Computed values

Formula & Space group & Case & Theory & Remark & Result \\
\hline
bare MgO (100) substrate & - & O atom (bonded to H and C, and to Mg of the surface; donating an H bond to O) of intact adsorbed hexafluoroacetylacetone (enol), adsorbate coverage of 0.71 per nm² & HSE06 ΔSCF on r2SCAN+rVV10 geometries & its lab check passed, but had no case like this; at best metastable, as a reacted form is lower; a bond of the surface opens & core-level O 1s binding energy (from the vacuum level of the adsorbate-free surface, calibrated to one measured line) 536.86 eV; core-level O 1s binding-energy shift (relative to the substrate's own line) 3.17 eV \\
wurtzite gallium(III) nitride & P63mc & Mn–vacancy defect pair (Mn_Ga–v_Ga), charge -2, spin 3/2, about Cs symmetry, nucleus: Ga with 4 N at 1.94 to 1.95 Å, 3.2 Å from the atom with the most spin, mean of 2 alike, the lower in isotropic coupling's size of 2 such & HSE06 & may be spin-contaminated; the isotropic part lacks core polarization & isotropic ⁶⁹Ga hyperfine coupling a 14.3 MHz; axial ⁶⁹Ga hyperfine coupling b (A∥ = a + 2b) 0.96 MHz \\
cleavage of AlH(CH3)2* into Al(CH3)2* and H* on NiAl(110) with Al/Ni termination and 3.0 preadsorbed EtCp per nm² & - & 1.64 nm² of surface per periodic cell & optB88-vdW//rev-vdW-DF2 & the same calculation in rev-vdW-DF2 missed its lab check on clean surfaces' barriers; the layer rearranges into a higher form than its reference, and a lower one may exist; the clean surface's cell may differ in width & energy of the transition state less that on the clean surface, both relative to the gas 0.56 eV \\
low-cristobalite SiO2(101) (single-silanol coverage: 4.9 nm⁻²) & - & band of the O-H stretch of weakly hydrogen-bonded OH bonded to Si (the lower in wavenumber of 2 such; 4 modes per cell) at the reacting site after the step O-MoOCl3* + NH3 → O-MoOCl2(NH2)* + HCl (earlier: MoOCl4 binds at O-H and loses Cl as HCl), cell covering 1.6 square nanometres & PBEsol & the product may have lower forms & mean length of the stretching bonds 0.984 Å \\
amorphous ZnSnO3 & - & reaction Zn-O + H2O → Zn-OH + H-O of one molecule with one Zn-O bond, at one 2.06 Å bond picked as typical, with the attacked Zn bonded to 4 O, and the leaving O to 3 Zn and 1 Sn at angles of 86°, 109° and 118° to the bond & PBE0-D3(BJ) on r2SCAN+rVV10 geometries & the same calculation in r2SCAN+rVV10 missed its lab check on reaction energies; a learned potential made the glass; other bonds change too; the search is unsure in glasses with a metal & reaction energy (from the free gas and the empty glass, negative if favourable) 0.75 eV \\
hexagonal Os (osmium) & P63/mmc & unsupported 0.65-nm-thick nanosheet with (0001) faces, made, 3 atomic layers thick, top surface covered by an ordered oxygen overlayer at 7.7 atoms nm⁻², T = 300 K, current ∥ [11-20] & PBEsol + non-self-consistent spin-orbit coupling on rescaled r2SCAN geometries & not checked against measurements & ballistic conductance per width (Fermi level shifted by -0.2 eV) 7.40 G₀/nm; ballistic conductance per width (Fermi level shifted by -0.1 eV) 7.13 G₀/nm; ballistic conductance per width (Fermi level shifted by +0.1 eV) 7.81 G₀/nm; ballistic conductance per width (Fermi level shifted by +0.2 eV) 7.21 G₀/nm \\
a single Cu adatom on Al(111) with In in a quarter of its top layer & - & - & r2SCAN+rVV10 & this method missed its lab check on metal adatoms; the adatom is metastable, as it's lower once it enters or rearranges the surface; the added element's arrangement is assumed & adsorption energy from the free atom (negative if bound) -3.382 eV \\
the reaction cyclo[CH2CH2CH2CH2CH2CH2]* → cyclo[CH2CH2CH2CH2CH2CH]* + H* on Si/Ti-terminated C54-TiSi2(131) (axes a < b < c) & - & - & harmonic transition-state theory on r2SCAN+rVV10//rev-vdW-DF2 & the same calculation in rev-vdW-DF2 missed its lab check on barriers & log10 of the forward rate constant in s⁻¹ (200 °C) 3.9; log10 of the forward rate constant in s⁻¹ (300 °C) 5.4; log10 of the forward rate constant in s⁻¹ (400 °C) 6.4; log10 of the backward rate constant in s⁻¹ (300 °C, per site at unit coverages) 7.2; log10 of the reaction probability per collision from the gas (300 °C) -3.2 \\